Computed values

orthorhombic Bi2S3 by revPBE (remark: it relaxed far from the starting structure; from a calculation that gave no moduli) -> C11 1.4 GPa, C12 0.9 GPa, C13 3.3 GPa, C33 16.9 GPa, C44 16.9 GPa, C66 -0.8 GPa
CHf2In MAX phase by B3LYP -> unit-cell parameter a 3.353 Å, lattice constant c 14.887 Å; vs experimental value: a = 3.3, c = 14.73 Å (MAX phase)
NiO6Ta2 (space group P4_2/mnm) by rVV10 (remark: in its own antiferromagnetic order) -> magnetic moment per atom 0.0 μB/atom
CaO by BEEF-vdW -> K0 101 GPa; vs experimental value: bulk modulus = 111 GPa (halite, static compression)